Computed values

Compound & Symmetry & Functional & Remark & ρ_ph along the a axis at 373 K [uOhm cm] & ρ_ph along the b axis at 373 K [uOhm cm] & Electron-phonon resistivity at 373 K along [001] [uOhm cm] & Directionally averaged electron-phonon resistivity at 373 K [uOhm cm] \\
\hline
LuCu2 & Imma & RPBE + Boltzmann transport & the same calculation in r2SCAN missed its lab check & 14.8 & 25.4 & 29.2 & 21.3 \\